crystal & space group & case & method & nuclear quadrupole coupling constant (NQCC) of gallium-69 [MHz] & spin-up minus spin-down electron count in the atom's Voronoi cell [electrons] \\
\hline
wurtzite GaN & P63mc & Fe on Ga's site next to interstitial Be, charge +1, spin 2, about Cs symmetry, nucleus: Ga with 4 N at 1.92 to 1.96 Å, 2.98 Å from the atom with the most spin, mean of 2 alike & PBEsol on HSE06 geometries & 5.53 & 0.013 \\
beta-Ga2O3 & C2/m & Fe on Ga's site, charge -1, spin 2, on the Ga site with 6 O at a mean 2.00 Å, about Cs symmetry, nucleus: Ga with 6 O at 1.89 to 2.11 Å, 3.04 Å from the atom with the most spin, mean of 2 alike & PBEsol on HSE06 geometries & -6.76 & -0.005 \\